Computed values

IrCs2ClBr5 (No. 107), neutral Cs vacancy (V_Cs), 36-atom supercell
functional: MS-B86bl
DOS near EF (about ±0.4 eV): 0.642 states/eV per atom
electron spin polarization in an energy window around EF: -48.47 %
total magnetization of the cell: 5 Bohr magnetons
maximum site-projected spin moment: 0.735 Bohr magnetons

ordered Zr0.5Ti1.5B (No. 8)
functional: SevenNet-l3i5 (machine-learned potential)
K0: 141 GPa

CoAu3Al6 (P3m1), Cd substituting for Au (next to 7 Al), 1 in 12
functional: r²SCAN
ΔE_sub: 2.1 eV

ordered Zr0.625Ti0.375N (No. 35)
functional: HSE
DOS near EF (about ±0.4 eV): 0.308 states/eV per atom

antifluorite magnesium germanide (110) (No. 225), slab thickness = 6.7 Å
functional: HISS
computed minimum direct band gap: 0.331 eV
measured: bulk Mg2Ge (antifluorite, Fm-3m): smallest direct gap 1.64 eV (E0 transition at k = 0, tentative assignment, electroreflectance)

Ni3InC (R-3m)
functional: PBEsol+DMFT
largest paramagnetic-state d-shell local moment at long times: 0.039 Bohr magnetons
largest instantaneous d-shell magnetic moment: 1.022 Bohr magnetons

ZnY2O4 (No. 12), Hg replacing Zn (Hg_Zn), substitution level 1/4
functional: DD-RSH-CAM
computed largest eigenvalue gap in the neighborhood of the Fermi level: 5.777 eV
computed E_gap (HOMO-LUMO): 5.777 eV

Mo3NbS8 (No. 8)
functional: r2SCAN+D3(BJ)
formation energy per atom: -1.1 eV per atom

NiCl2 (P63mc), sheet, 1 layer
functional: r2SCAN+rVV10+SOC
electron affinity χ: 5.0 eV

Mg2Sn3ZnO6 (Pm), neutral Mg vacancy (site 2 of 2), 24-atom cell
functional: HSE06+D3(BJ)
computed largest eigenvalue gap in the neighborhood of the Fermi level: 1.375 eV
computed E_gap (HOMO-LUMO): 1.375 eV

HfSeTe (No. 11), two-dimensional crystal, number of layers: 2
functional: HSEsol
remark: doubtful: this k-mesh is coarse for a metal
IP: 5.2 eV

Pd6MgIn (Cmmm)
functional: LDA
remark: doubtful: it includes the strain energy of another functional's geometry
excess enthalpy over a mechanical mixture of I4/mmm Pd3In and I4/mmm Pd3Mg: 4.391 meV per atom

AsP5 (No. 8), two-dimensional crystal, 1L
functional: r2SCAN+D3(BJ)
me*: 0.20 mₑ

PtAu8 (I4/mmm), (001) surface, 4.1 Å film
functional: EV93
WF: 4.7 eV

CoRu3 (No. 187), neutral C interstitial (C_i), 36-atom supercell, Co-rich conditions
functional: r²SCAN
formation enthalpy: 0.8 eV

ζ′-SnAu5
functional: GGA-PBEsol
DOS near EF (about ±0.2 eV): 0.272 states/eV per atom